{"compound": "monoclinic ZrO2", "space_group": "P21/c, #14", "system": "complex formed by Cl on the O site and Ga on the Zr site, 0 charge state, on the oxygen site with 3 zirconium neighbors between 2.05 and 2.16 Å", "method": "r²SCAN", "Bader charge of O (mean over 2 atoms 2.1 Å from the defect's centre) [e]": -1.30, "Bader charge of O (one atom 2.3 Å from the defect's centre) [e]": -1.35, "Bader charge of O (one atom 2.5 Å from the defect's centre) [e]": -1.34, "Bader charge of O (one atom 2.7 Å from the defect's centre) [e]": -1.30, "Bader charge of O (one atom 3.0 Å from the defect's centre) [e]": -1.35, "Bader charge of Zr (mean over 2 atoms 3.2 Å from the defect's centre) [e]": 2.65}
{"compound": "monoclinic HfO2", "system": "complex formed by Si on the Hf site and a Cu interstitial defect, in the q = +1 charge state", "method": "r²SCAN", "Bader charge of O (one atom 3.9 Å from the defect's centre) [e]": -1.36}